DFT results

LiGaO2(001) [P41212] (4.8 Å film) was studied in LDA (remark: doubtful: it includes the strain energy of another functional's geometry), where its surface energy σ equals 1.81 J/m^2.
The (11-20) surface of α-MoB2 [P6/mmm] (13.6 Å film) was studied in PBEsol, where its DOS within ~0.2 eV of EF equals 0.525 states/eV per atom.